Computed values

Crystal & Space group & Case & Method & Strain normal to the (010) plane [%] \\
\hline
CoIrSb2O8 & P-1 & (010) in-plane biaxial strain of +1.5% & r2SCAN & -0.817 \\
Au2CuSn4 & C2/m & (010) in-plane biaxial strain of +4.5% & r2SCAN & -5.076 \\